With RPBE//r2SCAN+rVV10, we obtain for the reaction N-H* + N-Ta(NH2)4* → (N)2Ta(NH2)3* + NH3 (condensation; following N-H* + TaCl5 → N-TaCl4* + HCl and then N-TaCl4* + NH3 → N-TaCl3(NH2)* + HCl and then N-TaCl3(NH2)* + NH3 → N-TaCl2(NH2)2* + HCl and then N-TaCl2(NH2)2* + NH3 → N-TaCl(NH2)3* + HCl and then N-TaCl(NH2)3* + NH3 → N-Ta(NH2)4* + HCl; the grafted Ta is bonded to one NH of the surface) on β-Si3N4(0001) with 6.0 NH2 and 6.0 NH per nm² (1.50 nm² cell) (remark: not checked against measurements; may be largely strain) a ΔE_rxn (to separated products) of 0.53 eV, an energy change to the adsorbed products, before desorption of 0.93 eV and an energy change on desorption of the product molecule (adsorbed → gas) of -0.39 eV.
Calculations on splitting of chemisorbed HCO into adsorbed CO and a hydrogen adatom on Al-terminated Ni2Al3(10-11) with harmonic transition-state theory on rev-vdW-DF2 (remark: this method missed its lab check on barriers; a much lower path may exist) yield a log10 of the forward rate constant in s⁻¹ at 200 °C of -2.5, a log10 of the forward rate constant in s⁻¹ at 300 °C of 0.5, a log10 of the forward rate constant in s⁻¹ at 400 °C of 2.7 and a log10 kb (s⁻¹ per site, unit coverages) at 300 °C of 7.8.
Calculations on an O atom (bonded to 3 Ga and 1 Zn at 1.86 to 2.17 Å) in gallium zinc oxide (amorphous, 2 Ga per 1 Zn) (defect-free quenched configuration #6) with LAK on r2SCAN geometries (remark: such values missed their lab check; a learned potential made the glass) yield a ¹⁷O quadrupole coupling constant (C_Q) of -1.81 MHz.
Calculations on B on Si's site in ZrSiO4 in I41/amd with r2SCAN yield a Bader charge of the B atom in charge state +1 of 2.44 e and a Bader charge of the B atom in charge state -1 of 2.43 e.
With r2SCAN+rVV10, we obtain for GaMe3 adsorbed on TiN(111), with a full layer of F in the places of the next N (coverage 1.08 per nm², intact) (remark: an idealized termination) a minimum non-bonding separation of adsorbate Ga from surface F of 2.62 angstrom.
With r2SCAN+rVV10, we obtain for W(NtBu)2(NMe2)2 adsorbed on bare rutile SnO2(110) (coverage 0.58 × 10¹⁴ cm⁻², molecular state) (remark: partly dissociated, with a bond stretched by over 18%; the gap nearly closes, so it's sensitive to the cell and method) a net atoms-in-molecules (Bader) charge on the adsorbate of 0.51 e and an adsorption-induced vacuum level shift of -1.44 eV.
With HSE06, we obtain for a C vacancy near the interface of SiO2 on 4H-SiC(1-100) (0.2 Å into the 4H-SiC from interface 1, at a site bonded to 1 O + 3 Si) (remark: one site in one model; the defect moves or rebonds away from this site; its rebonding leaves an atom further out short of a bond) a net spin polarization N↑ − N↓ in charge state -2 of 0.00 μB and a closest O···Si approach across the vacancy at charge state -2 of 1.67 angstrom.
Calculations on the decomposition of Co(CH2CHCH2)(CO)3* to Co(CH2CHCH2)(CO)2* + CO* on CH2CHCH2-covered Co/Si-terminated CoSi(100) at 2.6 CH2CHCH2/nm² (1.56 nm² of surface per periodic cell) with RPBE//rev-vdW-DF2 (remark: the barrier may be too high, as the path starts above the reactants' lowest state; the reactant is unbound in this method, so this means little) yield an energy barrier for the surface reaction from the adsorbed initial state of 0.60 eV.
Calculations on Al diffusion along the coincidence interface of Mo(110) with Ti-terminated TiN(111) (matched at 14:13 surface cells, rotated by 0.8°, TiN strained by 0.2% and -2.7%) with r2SCAN (remark: this method missed its lab check; an idealized interface) yield an Al–V pair migration energy along [-111] (Mo sites) of 1.52 eV and an Al–V pair migration energy along [1-12] (Mo sites) of 1.52 eV.
With ωB97M-V/C-PCM//B3LYP-D4, we obtain for acidic Si–O hydrolysis (cluster: SiF3-OSi(OH)3, model for: SiO2, etchant: aq. H3O⁺) (no explicit water beyond the model, etchant concentration 1 mol·L⁻¹, associative mechanism) (remark: this method missed its lab check; with so few waters the separated reactants lie too high, so the etchant seems too reactive) a free energy of the pre-reaction complex with respect to the isolated reactants at 25 °C of 2.1 kJ mol⁻¹, a relative Gibbs energy of TS1 (Si-O bond forming and H transfer, 25 °C, separated reactants taken as zero) of 89.9 kJ mol⁻¹, a free energy ΔG of the reaction intermediate referenced to infinitely separated reactants (adduct, 25 °C) of 55.5 kJ mol⁻¹, a Gibbs free energy of TS2 (Si–O bond cleavage with H transfer) relative to the separated reactants at 25 °C of 62.4 kJ mol⁻¹ and a relative Gibbs energy of the post-reaction complex (25 °C, separated reactants as zero) of 37.8 kJ mol⁻¹.
With RPBE//r2SCAN+rVV10, we obtain for the reaction Cu(Me2amd)* + H(Me2amd)(g) → Cu(Me2amd)2* + H* (on O) (Me2amd = N,N'-dimethylacetamidinate) at a top Cu atom (originally bonded to 3 O) on pristine CuO(111) surface (simulation cell with a 1.39 nm² cross-section parallel to the surface) (remark: not checked against measurements; a state may be metastable; crowded by its periodic images; its electronic state is in doubt; r2SCAN+rVV10 distorts this crystal's cell) a ligand uptake energy (negative = exothermic) of 1.03 eV.
With rev-vdW-DF2, we obtain for solid Dy2(C7H11O4)6 (C7H11O4 has SMILES CCOC(=O)C=C([O-])OCC) (2 formula units per primitive cell of the P-1 molecular crystal) an average dysprosium–oxygen bond length of 2.380 angstrom, a mean bridged Dy-Dy distance of 3.933 angstrom, a shortest O···H contact between neighbouring molecules of 2.23 angstrom, a shortest C···H contact between neighbouring molecules of 2.63 angstrom and a closest intermolecular H···H contact of 2.22 angstrom.
Calculations on the N PKA in boron nitride (hexagonal BN structure, bonded to 3 B, 192-atom cell at 0 K, at r2SCAN+rVV10's lattice, kicked about 3° off [11-20], 33° from pointing at a bonded neighbour, on a line that passes 0.1 Å from the N atom 2.5 Å ahead, one trajectory after a recoil of 32.6 eV) with r2SCAN molecular dynamics yield a kinetic energy of the primary knock-on atom at 2.66 fs of 23.75 eV, a kinetic energy of the primary knock-on atom at 3.76 fs of 17.75 eV, a kinetic energy of the primary knock-on atom at 5.64 fs of 12.89 eV, a kinetic energy of the primary knock-on atom at 7.93 fs of 8.43 eV, a kinetic energy of the primary knock-on atom at 11.66 fs of 3.10 eV and a kinetic energy of the primary knock-on atom at 17.36 fs of 1.71 eV.
With rev-vdW-DF2, we obtain for the reaction Ru(EtCp)(dmpd)* → Ru(dmpd)* + (EtCp)* on Ru(10-15) precovered with 5.9 NH per nm² (1.69 nm² cell, dmpd: 2,4-dimethylpentadienyl) (remark: this method missed its lab check on clean surfaces' barriers; the barrier may be far too high, as the path may not begin at the reactant's lowest pose; the saddle has no imaginary mode on a rigid slab; the layer rearranges into a higher form than its reference, and a lower one may exist; the search may have missed a lower arrangement of the layer; the clean surface's value is doubtful; it binds differently on the clean surface) a change in transition-state energy from the clean surface, with both energies relative to the gas of 2.57 eV.
Calculations on antipolar orthorhombic (Pbca) Hf0.5Zr0.5O2 with Ba on 3.12% of the cation sites and compensating vacancies on 1.56% of the O sites (clamped to the polar phase's (111) plane at +2% biaxial strain, in its own lowest orientation, one quasi-random Zr16Hf15BaO63 cell) with r2SCAN+rVV10 yield an effective coordination number of barium of 7.5, a mean interatomic distance from Ba to its bonded neighbors of 2.640 angstrom, an effective coordination number of hafnium of 6.6, a mean interatomic distance from Hf to its bonded neighbors of 2.141 angstrom, an effective coordination number of zirconium of 6.6 and a mean interatomic distance from Zr to its bonded neighbors of 2.159 angstrom.
With TASK on r2SCAN geometries, we obtain for GaAs (F-43m) with Sc replacing 1.56% of the Ga atoms (3.4×10²⁰ cm⁻³) (neutral dopants arranged periodically, fixed undoped r2SCAN cell, without spin-orbit interaction) (remark: not checked against measurements) an energy of the L valley above the CBM (undoped) of 0.338 eV and a change with doping in the height of the L valley above the conduction band edge of -0.010 eV.
With rev-vdW-DF2, we obtain for the reaction Al(hfac)Cl* → AlCl* + hfac* on Al/Cu-terminated θ-CuAl2(101) (hfac: hexafluoroacetylacetonate) (remark: the saddle has no imaginary mode on a rigid slab) an Al-O bond length in the transition state (breaking bond) of 3.10 angstrom, a net Bader charge of the adsorbate at the transition state of -1.98 e and a change in forward activation energy on including zero-point energy of -0.05 eV.
With r2SCAN+rVV10 on rev-vdW-DF2 geometries, we obtain for an ordered monolayer of the sulfonic acid C12H26O3S (R-SO3H → RSO3* + H*, R = dodecyl, H* on a surface anion) on bare tetragonal SrTiO3(001), SrO-ended (remark: this kind of calculation missed its lab check) a packing density with the lowest energy per molecule among 2.2, 3.3 and 4.95 of 2.20 molecules/nm².
Calculations on OH on clean 4H-SiC(11-20) (coverage 0.93 × 10¹⁴ cm⁻², molecular state) with r2SCAN+rVV10 yield a slab deformation energy of 0.88 eV, an E_def(adsorbate) of 0.00 eV, an interaction energy between the deformed adsorbate and the deformed surface of -5.31 eV, an E_ads,nl (nonlocal dispersion part of the adsorption energy) of -0.09 eV, a zero-point energy change upon adsorption (ΔZPE) of 0.15 eV and a harmonic wavenumber of the highest-frequency adsorbate mode of 3753 cm⁻¹.
Calculations on the reaction HfCpCl2* → HfCl2* + (Cp)* on Hf/N-terminated HfN(100) with optB88-vdW//rev-vdW-DF2 (remark: this method puts whole depositions too far uphill) yield an energy of reaction with all species adsorbed separately of 0.25 eV.
Calculations on the recoil ejection of AlF from the surface of AlN(10-10):F,H (F on each top Al, H on each top N) (0.93 nm² cell, 0 K, one simulation of a 14.74 eV kick along the outward normal to the whole AlF unit, which is anchored by 3 Al-N bonds and whose Al sits 1.56 Å below the top atom) with r2SCAN molecular dynamics yield an attractive force drawing AlF back to the surface after 86.9 fs of 0.52 eV/Å and an attractive force drawing AlF back to the surface after 116.44 fs of 0.17 eV/Å.
With r2SCAN+rVV10, we obtain for the band of the bend of CH bonded to two C, Ir and Ru (the 3rd highest in wavenumber of 3 such; 2 modes per cell) at the reacting site after the step Ru(EtCp)2 → C14H17Ru* + H* (Ru(EtCp)2 dissociates at a C-H bond of an ethyl's CH3) on uncovered (111) face of iridium (cell covering 1.0 square nanometres) (remark: the product may have lower forms) a weight of the assigned motion in the band of 30 %.
Calculations on [Sn(H2O)5]²⁺(aq) + C10H12N2O8⁴⁻(aq) ⇌ [Sn(C10H12N2O8)]²⁻(aq) + 5 H2O (ligand, in any protonation state: ethylenediaminetetraacetate) with ωB97M-V/SMD//B3LYP-D4 with no outer waters (remark: this method missed its lab check; the method's mean absolute error on like measurements is 9.3 log units) yield a log10 of the stability constant at 25 °C of 46.3 and a standard reaction Gibbs energy at 25 °C of -264.1 kJ mol⁻¹.
With r2SCAN, we obtain for 2D PbSnS2 (SnS prototype), top Sn+S, bottom Pb+S (coherent reversal path at constant lattice) (remark: not checked against measurements) a switching energy barrier of 42.17 meV per 4-atom cell.
With HSE06, we obtain for a complex of Mg incorporated on the Al sublattice and Ga incorporated on the Al sublattice (Mg_Al–Ga_Al) in theta-aluminum(III) oxide in C2/m (charge 0, spin 1/2, on the Al site with 4 O at a mean 1.77 Å and the Al site with 6 O at a mean 1.93 Å, about C1 symmetry, nucleus: Mg with 6 O at 1.96 to 2.13 Å, part of the defect, 2.13 Å from the atom with the most spin) (remark: HSE06, which gave the structure, may spread the hole too far; the isotropic part lacks core polarization) a smallest-magnitude principal value of the ²⁵Mg hyperfine tensor of 1.26 MHz, an intermediate-magnitude principal value of the ²⁵Mg hyperfine tensor of 2.04 MHz and a magnesium-25 hyperfine interaction along the principal axis of strongest coupling of 2.05 MHz.
With HSE06 on r2SCAN geometries, we obtain for an O atom (bonded to 2 In and 1 Ga; 1.60 Å from the defect) at interstitial H (charge +1; as a hydroxyl; nearest metals Zn at 2.4 Å, Zn at 2.4 Å, In at 2.6 Å, Ga at 2.7 Å and In at 2.9 Å) in In-Ga-Zn oxide (amorphous, 5:1:6 metal atomic ratio) (remark: such values missed their lab check; a learned potential made the glass) a ¹⁷O quadrupole coupling constant (C_Q) of 3.13 MHz.
With HSE06, we obtain for an O atom (bonded to 1 Ga at 1.84 Å, 1 Zn at 1.98 Å and 1 In at 2.04 Å; 2.6 Å from the defect's centre; 6.4 Å into the amorphous InGaZnO4 from the other interface) at an O vacancy with added F (charge +1; 6.3 Å into the amorphous InGaZnO4 from the interface) in a stack of amorphous Al2O3 on an amorphous InGaZnO4 substrate (remark: one small model of the interface) a q_O (IAO, ground state) of -0.92 e.
With r2SCAN, we obtain for an isolated Mo atom dissolved in bond-switching-generated amorphous SiO2 of standard density (q = +3, midgap Fermi level, mean over the most stable site in each supercell) (remark: not checked against measurements; the glass is a bond-switching model) an incorporation energy with respect to bulk Mo of 8.35 eV and a solution energy (atomic Mo reference) of 2.73 eV.
With RPBE//r2SCAN+rVV10, we obtain for the reaction O-H* + InMe3 → O-InMe2* + CH4 (first ligand exchange) on hydroxylated wurtzite ZnO(10-10), with 3.0 terminal OH, 3.0 bridging OH and 3.0 H2O per nm² (1.34 nm² cell) (remark: r2SCAN+rVV10 missed its lab check on barriers) an apparent activation energy (TS relative to the separated reactants) of 0.66 eV and an Ea,rev (from adsorbed products) of 1.83 eV.
With RPBE//r2SCAN+rVV10, we obtain for the reaction O-SiH2(NHtBu)* + HCOOH → O-SiH2(O2CH)* + tBuNH2 (co-reactant's ligand exchange; following O-H* + SiH2(NHtBu)2 → O-SiH2(NHtBu)* + tBuNH2; the grafted Si is bonded to one O of the surface) on OH-terminated α-cristobalite SiO2(101) with 4.9 OH nm⁻² as single silanols (calculated in a cell of 1.63 square nanometers) (remark: not checked against measurements; the by-product is still bonded) an energy of the adsorbed products relative to the separated reactants, prior to desorption of 0.15 eV and an energy change on desorption of the product molecule (adsorbed → gas) of -0.48 eV.
Calculations on an O atom (of a hydroxyl; neighbours In at 2.22 Å (which has 5 O), In at 2.30 Å (5 O), In at 2.44 Å (6 O); H at 0.975 Å; 0.98 Å from the defect) at two interstitial H from a split H2 (charge 0; as one H on metal and a hydroxyl; the metals nearest to either H are Zn at 1.7 Å, In at 2.1 Å, In at 2.6 Å, In at 2.8 Å and In at 2.9 Å) in indium zinc oxide (amorphous, 2 In per 1 Zn) with LAK on r2SCAN geometries (remark: such values missed their lab check; a learned potential made the glass) yield a ¹⁷O quadrupole coupling constant (C_Q) of -5.48 MHz and an EFG asymmetry parameter η of 0.35.
Calculations on a t-HfO2 (100) slab in vacuum (P42/nmc, 8 cation layers) (indices based on a 3.6 × 3.6 × 5.2 Å unit cell, F substituted for 1 O per 37 Å² on each face, 2 F per O removed) with one-shot HSE06 on r2SCAN+rVV10 orbitals and geometries (remark: this method missed its lab check; it may have no barrier to the lower form; only metastable; the k-mesh can miss a band edge) yield an average bulk-referenced IP of the two surfaces of 9.09 eV.